First-principles data

| Crystal | Symmetry | Case | Functional | Remark | Result |
|---|---|---|---|---|---|
| gas-phase dissociation HfCpCl2⁻ → HfCpCl + Cl⁻ | - | - | ωB97M-V//ωB97X-D3(BJ) | not checked against measurements; a ground state's spin is unsure; spin-contaminated | dissociation energy at 0 K 2.31 eV |
| monoclinic (P21/c) ZrO2 with Al on 12.5% of the cation sites and Mo on 6.25% of the cation sites | - | stress-free, one quasi-random Zr26Al4Mo2O64 cell | r2SCAN+rVV10 | the monoclinic phase is strongly distorted | monoclinic angle 98.3 degrees; volume per cation site 34.28 Å³ |
| CH3NHCH(ads) → CH3NHC(ads) + H(ads) on the W(110) surface | - | - | harmonic transition-state theory on RPBE//rev-vdW-DF2 | - | log10 of the forward rate constant in s⁻¹ (200 °C) 10.8; log10 of the forward rate constant in s⁻¹ (300 °C) 11.2; log10 of the forward rate constant in s⁻¹ (400 °C) 11.5; log10 of the backward rate constant in s⁻¹ (300 °C, per site at unit coverages) 5.1 |
| vacancy-compensated 12.5 cation% Y-doped HfO2 in the polar Pca21 structure (3.12% of O sites vacant, layer-by-layer dopant filling of adjoining cation planes stacked along a) | - | stress-free Hf28Y4O62 supercell, uniform polarization switching through the Pbcm phase, oxygen passing through the cation planes | GGA-PBEsol | not checked against measurements | energy of the reversed state relative to the start, with the dopants left in place 33.6 meV per formula unit; spontaneous polarization (half the charge switched along c) 67.8 μC/cm² |
| a-In-Ga-O (cation ratio In:Ga = 1:5) | - | O atom (of a hydroxyl; neighbours Ga at 1.97 Å (which has 6 O), In at 2.21 Å (5 O), In at 2.63 Å (5 O); H at 0.992 Å; 0.99 Å from the defect) at interstitial H (charge -1; as a hydroxyl; nearest metals Ga at 2.4 Å, Ga at 2.4 Å, In at 2.5 Å, In at 2.6 Å and Ga at 3.0 Å) | HSE06 on r2SCAN geometries | such values missed their lab check; a learned potential made the glass; metals trap two of the electrons, and in HSE06 such forms are almost never as stable as charge +1 | quadrupole coupling C_Q of ¹⁷O -3.92 MHz; field-gradient asymmetry η 0.50 |
| low-density amorphous InGaZnO4 (4.75 g/cm³) | - | Zn atom (bonded to 4 O; 2.56 Å from the defect) at interstitial H (charge -1; as a hydroxyl; nearest metals Zn at 2.6 Å, In at 2.8 Å, In at 2.8 Å, Zn at 2.9 Å and Zn at 3.1 Å) | HSE06 on r2SCAN geometries | such values missed their lab check; a learned potential made the glass; it may ionize in a larger cell; metals trap two of the electrons, and in HSE06 such forms are almost never as stable as charge +1 | quadrupole coupling C_Q of ⁶⁷Zn -17.3 MHz |
| Cu2O(100) with 5.6 bridging OH per nm² (a model of copper's native oxide) | - | isopropoxodimethylaluminium adsorbed, 1.43 nm² cell | optB88-vdW//r2SCAN+rVV10 | not checked against measurements; includes a rearrangement of the surface | molecular adsorption energy (negative if bound) -1.73 eV |
| a-Ga-Zn-O (cation ratio Ga:Zn = 1:1) | - | Zn atom (bonded to 4 O; 3.14 Å from the defect) at interstitial H (charge -1; as a hydroxyl; nearest metals Ga at 2.4 Å, Zn at 2.4 Å, Zn at 2.7 Å, Zn at 3.1 Å and Zn at 3.2 Å) | LAK on r2SCAN geometries | such values missed their lab check; a learned potential made the glass; metals trap two of the electrons, and in HSE06 such forms are almost never as stable as charge +1; includes a lasting rearrangement of the glass | quadrupole coupling C_Q of ⁶⁷Zn -18.1 MHz |
| chromium atom replacing molybdenum next to a missing tellurium atom in a free-standing 2H-MoTe2 monolayer | - | - | dielectric-dependent range-separated hybrid r2SCAN | the defect holds the carrier little better than the perfect sheet does; such values missed their lab check | transition level above valence band (-1/-2) 1.70 eV; transition level below conduction band (-1/-2) 0.21 eV; transition level relative to the vacuum level (-1/-2) -3.70 eV |
| gas-phase reaction LaH3 + H2O → LaH2(OH) + H2 | - | - | CCSD(T)//PBE0-D3(BJ) | not checked against measurements | reaction enthalpy at 298 K -184.2 kJ/mol |
| PdIn | Pm-3m | r2SCAN structure | PBEsol + Boltzmann transport with a constant mean free path | the same calculation in r2SCAN missed its lab check | ordinary weak-field Hall coefficient at 295 K (negative if electron-like) 0.464 ×10⁻¹⁰ m³/C |
| step in which adsorbed Al(C2H5)2 and adsorbed RhCl3 react to give adsorbed Al(C2H5)2Cl and adsorbed RhCl2 on Al/Rh-terminated RhAl(110) | - | - | optB88-vdW//rev-vdW-DF2 | the same calculation in rev-vdW-DF2 missed its lab check; no saddle, as the path falls straight to the products; the top lies below the separated reactants or products | energy of the proposed path's top above the separately adsorbed reactants -0.29 eV |
| gas-phase reaction Zr(SiH3)4 → Zr(SiH3)3 + SiH3 | - | - | PBE0-D3(BJ) | - | Zr-Si distance to the leaving ligand in the reactant 2.742 Å; total Wiberg-Mayer bond order to the leaving ligand 0.94; relaxed force constant of the bond that breaks 108 N/m; Bader charge on the leaving ligand in the reactant -0.41 e; electronic dissociation energy to unrelaxed fragments 233 kJ/mol |
| In_5 cluster adsorbed on Al(111) | - | most stable isomer not lying flat on the surface | r2SCAN+rVV10 | - | shortest In-In distance within the cluster 3.14 Å; shortest distance to a surface Al atom 2.81 Å; net Hirshfeld spin moment on the cluster 0.0 μB; adhesion energy against the free cluster frozen in this shape (positive if bound) 6.02 eV |
| substrate-free Hf0.5Zr0.5O2 film 8 cation layers thick, cut parallel to the (112) plane of the tetragonal P42/nmc crystal | - | indexed on a 3.6 × 3.6 × 5.2 Å cell, Hf and Zr in alternate planes, with 1 × (3 O replaced by 2 N) on each face per 37 Å² cell | PBEsol on r2SCAN+rVV10 geometries | not checked against measurements; it may have no barrier to the lower form; only metastable | surface energy (mean of both faces, relative to the crystal and free NH3 and H2O at 0 K) 3.32 J/m²; energy relative to the bulk monoclinic (P21/c) phase and free NH3 and H2O at 0 K 1056.3 meV per cation; magnitude of the difference between its faces' vacuum levels 0.07 eV |
| α-cristobalite SiO2(101) with 4.9 single silanols per nm² | - | reaction O-MoCl4* + BH3 → O-MoHCl3* + BH2Cl (ligand swap with a co-reactant; following O-H* + MoCl5 → O-MoCl4* + HCl; the grafted Mo is bonded to one O of the surface), 1.63 nm² cell | transition-state theory on r2SCAN+rVV10 | not checked against measurements; the products lie above the transition state | log10 of the rate of crossing the barrier in s⁻¹ (from the gas at 1 Torr, per free site, 300 °C) 4.9; log10 of the rate of crossing the barrier in s⁻¹ (from the gas at 1 Torr, per free site, 400 °C) 4.6; log10 of the rate constant of crossing the barrier in s⁻¹ (from the adsorbed state, 100 °C) 4.8; log10 of the rate constant of crossing the barrier in s⁻¹ (from the adsorbed state, 200 °C) 6.7; log10 of the rate constant of crossing the barrier in s⁻¹ (from the adsorbed state, 300 °C) 8.0; log10 of the rate constant of crossing the barrier in s⁻¹ (from the adsorbed state, 400 °C) 8.9 |